{"compound": "wurtzite BeO", "system": "pair made of a B dopant on a Be site and H in an interstitial position (B_Be–H_i), most stable configuration of each charge state", "method": "hybrid DFT (HSE06)", "remark": "not checked against measurements", "(0/-2) charge transition level above the VBM at -1.5% hydrostatic volume change [eV]": 7.754, "(0/-2) charge transition level above the VBM at +1.5% hydrostatic volume change [eV]": 7.507, "ε(0/-2) − E_VBM at -2% biaxial (001) strain [eV]": 7.908, "ε(0/-2) − E_VBM at +2% biaxial (001) strain [eV]": 7.204, "CTL (0/-2) from the valence band edge at -1% strain, [100] uniaxial loading, most favourable orientation [eV]": 7.684, "CTL (0/-2) from the valence band edge at +1% strain, [100] uniaxial loading, most favourable orientation [eV]": 7.536}